DFT results

non-crystalline SiO₂ with 4.1 surface OH groups per square nanometer, reaction O-H* + Hf(NO3)4 → O-Hf(NO3)3* + HNO3 at a full inhibitor layer of bis(dimethylamino)dimethylsilane (bound by SiMe2(NMe2)2 + H* → SiC4H12N* + C2H7N; 2.1 per nm²), less one molecule per cell,, 1.45 nm² surface unit cell, gas-phase pressure of 10 Pa by transition-state theory on r²SCAN+rVV10 (remark: not checked against measurements; one patch of a glass that a learned potential made; the reference layer relaxed to a lower form; the slab has a lower form; with estimated vibrations) → 250 °C desorption rate constant of the gaseous product, as log10(k/s⁻¹) 12.4, base-10 logarithm of the reactive sticking coefficient, 250 °C -2.0
β-Si3N4(0001) with 6.0 OH and 6.0 NH per nm², carrying the product of O-H* + MoCl5 → O-MoCl4* + HCl, reaction MoCl4* + H2 → MoHCl3* + HCl, 1.50 nm² surface unit cell, gas-phase pressure of 10 Pa by transition-state theory on r²SCAN+rVV10 (remark: not checked against measurements; the precursor's own reaction is doubtful; the slab has a lower form) → 250 °C desorption rate constant of the gaseous product, as log10(k/s⁻¹) 12.2, base-10 logarithm of the reactive sticking coefficient, 250 °C -12.6